DFT results

At the PBEsol level, Ti3HfN4 in Pm-3m, No. 221 (at the lattice parameters of Ti3CrN4) shows a density of states within about 0.2 eV of the Fermi level of 0.358 states/eV per atom.
At the rev-vdW-DF2 level, V2CoSe4 in C2/m, No. 12 (under uniaxial strain of +1% in the [100] direction) shows a density of states within about 0.2 eV of the Fermi level of 0.774 states/eV per atom.
According to PBE, Pt2LaGeSi in Pmm2, No. 25 (+4.5% isotropic strain within the (100) plane) has a density of states within about 0.2 eV of the Fermi level of 0.570 states/eV per atom, an energy relative to the unstrained cell of 45.79 meV/atom and a mean in-plane stress, positive in tension of 7.453 GPa.
At the PW91 level, MoNbS3 in P2_1/m, No. 11 (applied [001]–[010] shear of +0.75%) shows a density of states within about 0.2 eV of the Fermi level of 0.352 states/eV per atom.